Computed values

Calculations on orthorhombic ZnNaAs [Pnma] with HSE06+D3 yield a computed E_g^dir of 1.44 eV and a D_calc of 4.96 g/cc.

Calculations on tetragonal WCs2O4 [I-42d] with r²SCAN yield a computed E_g^dir of 4.63 eV.

Calculations on tetragonal FeCuSe2 [I-42d] with r²SCAN yield a computed E_g^dir of 0.64 eV.

With HSE, we obtain for monoclinic NbO2Br [P21/m] a computed E_g^dir of 2.82 eV.

With HSE, we obtain for Na2Sr2PbO5 [C2/m] a computed E_g^dir of 2.55 eV.

With HSE, we obtain for tetragonal Mn2BaN2 [I4/mmm] a computed E_g^dir of 1.34 eV.

Calculations on tetragonal NaCsH2S2 [I4/m] with HSE yield a computed E_g^dir of 4.52 eV.

In the lab, NbLiO3 (R3c) shows a smallest direct gap of 4.0 eV (single crystal, 298 K, direct transition). Calculations on ferroelectric NbLiO3 [R3c] with HSE yield a computed E_g^dir of 5.12 eV.

With HSE, we obtain for orthorhombic SbOBr [Pmn21] a computed E_g^dir of 3.27 eV.

Calculations on tetragonal AcLiCl4 [I41/a] with r2SCAN+rVV10 yield a computed E_g^dir of 6.11 eV.

Calculations on NaLaO2 [I41/amd] with HSE yield a computed E_g^dir of 4.55 eV, a D_calc of 4.91 g/cc and an energy above the convex hull of competing phases of -65 meV/atom.

With HSE, we obtain for trigonal Be2MgSrH8 [P-3] a computed E_g^dir of 5.76 eV.